Computed values

Calculations on the phosphorus–phosphorus complex (PSi–PSi) in beta-Si3N4 (charge +1, spin 1/2, about C1 symmetry, nucleus: P with 4 N at 1.68 to 2.08 Å, part of the defect and with the most spin) with PBEsol on HSE06 geometries (remark: this charge is never the stable one) yield a site spin magnetisation (Voronoi-cell integration) of 0.406 electrons. Calculations on a substitutional manganese impurity at the gallium site (MnGa) in monoclinic Ga2O3 (charge 0, spin 2, on the Ga site with 6 O at a mean 2.00 Å, about C1 symmetry, nucleus: Ga with 4 O at 1.83 to 1.87 Å, 3.31 Å from the atom with the most spin) with DFT-HSE06 (remark: the isotropic part lacks core polarization) yield a ⁶⁹Ga isotropic hyperfine coupling of 8.96 MHz and an axial hyperfine coupling constant b of ⁶⁹Ga (with A∥ = a + 2b) of 0.71 MHz. Calculations on Al on Si's site in HfSiO4 (I41/amd) with r2SCAN with HSE06 band edges (remark: a further charge may be stable; this method missed its lab check) yield a highest stable defect charge state of 0.00 e and a lowest value of q among the stable charge states of -1 e. Calculations on the etch step (*O)3Si(OH) + HCl(g) → (*O)3SiCl + H2O(g) (HCl replacing OH) on α-quartz SiO2(10-10) with 7.6 vicinal silanols per nm² (1.31 nm² surface cell) with HSE06-D3(BJ)//r2SCAN+rVV10 yield a calculated gap between the highest occupied and lowest unoccupied levels of the thin slab before reaction, including surface states of 7.54 eV, an energy of the highest occupied state of the initial slab, referenced to vacuum of -9.41 eV, an energy of the lowest unoccupied state of the initial slab, referenced to vacuum of -1.87 eV, a calculated E_g of the thin slab at the TS, surface states included of 7.00 eV, a calculated thin-slab E_gap incl. surface states after reaction and desorption of any volatile product of 7.24 eV and a highest occupied energy level of the slab relative to vacuum after the reaction step and removal of any gaseous product of -9.12 eV. Calculations on baddeleyite-type (P21/c) HfO2 with Si substituting 6.25% of the cations and uncompensated vacancies on 3.12% of the O sites (fully relaxed, single Hf30Si2O62 SQS) with DFT-PBEsol (remark: not checked against measurements) yield a total energy relative to the ferroelectric orthorhombic phase (Pca21) of -75.8 meV per formula unit. Calculations on Ni(cyclo[CCHCHCHCH])(NO) adsorbed on Al/Ni-terminated NiAl(110) with rev-vdW-DF2 yield a shortest Ni(adsorbate)–Ni(surface) bond length of 2.44 Å, a nearest-neighbour Ni_ads–Al_surf distance of 2.50 Å, a nearest-neighbour C_ads–Al_surf distance of 2.05 Å, a nearest-neighbour N_ads–Ni_surf distance of 1.88 Å, a nearest-neighbour N_ads–Al_surf distance of 1.90 Å and a nearest-neighbour O_ads–Al_surf distance of 1.85 Å. With B2GP-PLYP-D3(BJ)//ωB97X-D3(BJ), we obtain for the gas-phase dissociative ionization e⁻ + Nb(NtBu)F → NbF + NtBu⁺ (rearranged) + 2 e⁻ (remark: not checked against measurements) a thermodynamic threshold (T = 0 K) of 11.74 eV. With transition-state theory on r2SCAN+rVV10, we obtain for a single Cu adatom on two layers of pseudomorphic Re on Ru(0001) (remark: not checked against measurements; the added element's arrangement is assumed) an adatom hop rate per path along the easy diffusion direction at 25 °C of 5.5e+09 s⁻¹, an adatom hop rate per path along the easy diffusion direction at 100 °C of 1.8e+10 s⁻¹ and an adatom hop rate per path along the easy diffusion direction at 250 °C of 7.1e+10 s⁻¹.